Calculated properties

Al(dmap)Cl adsorbed on Al/Ni-terminated NiAl(110), dmap: 1-dimethylamino-2-propoxide by rev-vdW-DF2 -> adsorbate Al–N bond length 2.12 angstrom, longest C-N bond length in the adsorbate 1.50 angstrom, adsorbate Al–Cl bond length 2.19 angstrom
Al(CH3CH(CH2)CH3)(dmap) adsorbed on Al-terminated θ-CuAl2(001), dmap: 1-dimethylamino-2-propoxide by rev-vdW-DF2 -> adsorbate Al–N bond length 2.13 angstrom, longest C-N bond length in the adsorbate 1.49 angstrom
Al(Me-amd)(C2H5)2 adsorbed on Al-terminated RuAl(100), Me-amd: N,N'-dimethylacetamidinate by rev-vdW-DF2 -> adsorbate Al–N bond length 2.04 angstrom, longest C-N bond length in the adsorbate 1.47 angstrom
Al(dmap)(CH3) adsorbed on Cu(111), dmap: 1-dimethylamino-2-propoxide by rev-vdW-DF2 -> adsorbate Al–N bond length 2.14 angstrom, longest C-N bond length in the adsorbate 1.50 angstrom